Calculated properties

According to r2SCAN meta-GGA, Al2STe2 [Imm2] has a density of 3.822 g/cm³ and a mean distance from Al to its nearest neighbour of 2.199 Å.
At the optPBE-vdW level, tetragonal ZnCdS2 [I-42d] shows a formation energy of -0.83 eV per atom.
According to r2SCAN meta-GGA, cubic Cs3KH4 [Pm-3m] has a density of 2.999 g/cm³, a mean distance to the nearest neighbour of 3.127 Å, a lattice constant a of 6.254 Å and a mean distance from Cs to its 6 nearest neighbours of 3.127 Å.
At the HISS level, rock-salt GaSb shows a volume of 23.3 Å³ per atom.